Task: estimate the DFT-r2SCAN result for Sn2Ti5N3 [R-3m].
Answer: volume 13.3 Å³ per atom